Simulation summary

DFT-LDA run on YNiGe2 in Cmcm, (100) surface, 8.1 Å film (remark: doubtful: it includes the strain energy of another functional's geometry) finished: surface energy γ = 1.6 J m-2
MACE-MPA-0 (machine-learned potential) run on Ag2PbSnCl6 in R3 finished: heat of formation = -0.9 eV per atom
PET-OMat-S (machine-learned potential) run on CsVSSe2 in P-1 finished: heat of formation = -0.9 eV per atom
r2SCAN meta-GGA run on RbO3 in P2_1/c, (001)-oriented surface, film 7.4 angstroms in thickness (remark: doubtful: it includes the strain energy of another functional's geometry) finished: surface energy γ = 0.1 J m-2
r2SCAN meta-GGA run on PdNiSn, (010) film, about 9 Å thick (on the ordered crystal's own axes), with Ag for the outermost Pd finished: density of states within about 0.2 eV of the Fermi energy = 0.415 states/eV per atom
r2SCAN meta-GGA run on LaNiO6At in P312, neutral hydrogen at an interstitial site (H_{i}), 27-atom supercell finished: M_tot per cell = 1 Bohr magnetons
DFT-LDA run on φ-AgIn2, indium-site titanium (Ti_{In}), 1-in-16 replacement finished: density of states within about 0.4 eV of the Fermi energy = 0.510 states/eV per atom, M_tot per cell = 0.000 Bohr magnetons, highest spin magnetic moment among all atomic sites = 0.000 Bohr magnetons
HSE06 hybrid DFT run on CaSnF6 in Fm-3m, Ga substituting for Sn, 1 in 4 finished: calculated largest energy gap near the Fermi level = 6.677 eV, calculated HOMO-LUMO gap = 0.938 eV, M_tot per cell = 1 Bohr magnetons, highest spin magnetic moment among all atomic sites = 0.158 Bohr magnetons
r2SCAN meta-GGA run on AuAsO3 in C2/m, neutral fluorine at an interstitial site (F_{i}), 30-atom supercell, elemental reference states finished: formation enthalpy = -0.4 eV
LAK run on CsRb3Br4F4 in Amm2 (remark: doubtful: it includes the strain energy of another functional's geometry) finished: formation energy referenced to the I4/mmm phases of RbBrF and CsBrF = 8.333 meV per atom
BEEF-vdW run on WHfTe4 in Cm finished: density of states within about 0.4 eV of the Fermi energy = 0.696 states/eV per atom
MN12-SX run on La2Sc2O4SeS in Amm2 finished: calculated E_gap = 3.3 eV
SevenNet-l3i5 (machine-learned potential) run on Pt2In3 in P-3m1, platinum-site gallium (Ga_{Pt}), 1-in-12 replacement finished: energy of substitution = 1.5 eV
rVV10 run on CaOBr in C2/m, sheet, 1 layer finished: electron affinity = 5.0 eV
DFT-LDA run on cubic perovskite BaMoO3, molybdenum-site scandium (Sc_{Mo}), 1-in-8 replacement finished: density of states within about 0.4 eV of the Fermi energy = 0.337 states/eV per atom
DFT (PBEsol) run on MnIr3 in Pm-3m, (111)-oriented surface, film 6.5 angstroms in thickness finished: net magnetic moment μ = 0.6 μB per atom
r2SCAN meta-GGA run on Y2RhSi3 in P6_3/mmc finished: density of states within about 0.4 eV of the Fermi energy = 0.293 states/eV per atom
HSE06 hybrid DFT run on KTcCl3 in Cc, chlorine-site selenium (Se_{Cl}) (site 1 of 6), 1-in-24 replacement finished: calculated HOMO-LUMO gap = 1.641 eV, M_tot per cell = 1 Bohr magnetons, highest spin magnetic moment among all atomic sites = 0.463 Bohr magnetons
HSE06 hybrid DFT run on SrIrNiZn in R3m, (11-20) surface, 6.3 Å film finished: WF = 3.5 eV
MS-B86bl run on MnNiP in P4/nmm, (100) surface, 8.4 Å film finished: density of states within about 0.2 eV of the Fermi energy = 0.554 states/eV per atom, spin polarization near EF = -11.29 %, highest spin magnetic moment among all atomic sites = 3.828 Bohr magnetons
r2SCAN meta-GGA run on Hf4SnSe8Te2 in P3m1, tellurium-site bromine (Br_{Te}) (site 1 of 2), 1-in-6 replacement (remark: doubtful: it includes the strain energy of another functional's geometry) finished: energy of substitution = -0.8 eV
HSE06 hybrid DFT run on Pb6STe5 in P-1, lead-site gallium (Ga_{Pb}) (next to 1 S and 5 Te), 1-in-12 replacement (remark: doubtful: it includes the strain energy of another functional's geometry) finished: energy of substitution = 0.9 eV
PET-OMat-S (machine-learned potential) run on Rh7Pt in Fm-3m, Pd substituting for Pt, 1 in 4 finished: energy of substitution = 0.4 eV
DFT (PBEsol) run on SnSeTe in C2/m, (100) surface, 5.8 Å film finished: density of states within about 0.2 eV of the Fermi energy = 0.246 states/eV per atom
r²SCAN+D4 run on SrI4 in P-1, neutral native iodine interstitial (I_{i}), 30-atom supercell finished: M_tot per cell = 1 Bohr magnetons, highest spin magnetic moment among all atomic sites = 0.337 Bohr magnetons
MACE-MPA-0 (machine-learned potential) run on ordered BaGa0.5Al0.5 in R3m, neutral gallium vacancy defect (Vac_{Ga}), 28-atom supercell, elemental reference states finished: formation enthalpy = 1.9 eV
PBEsol+DMFT run on MnFe2Ga in Immm, (010)-oriented surface, film 10.0 angstroms in thickness finished: calculated E_gap = 0.0 eV
SOGGA run on InAuNiSn in C2/m, (010)-oriented surface, film 6.2 angstroms in thickness finished: WF = 4.4 eV
GAM run on CdHgTe2 in P21/c, sheet, 2 layers finished: electron affinity = 4.3 eV
HSE06 hybrid DFT run on AgCu9 in Pmmm, (110)-oriented surface, film 8.3 angstroms in thickness (remark: doubtful: it includes the strain energy of another functional's geometry) finished: surface energy γ = 1.2 J m-2
SCAN run on InSbSe3 in Cmc21 finished: conduction-band effective mass = 0.27 m₀
HSE06 hybrid DFT run on NaRhF6 in Fm-3m, (001)-oriented surface, film 12.5 angstroms in thickness (remark: doubtful) finished: electron affinity = 8.1 eV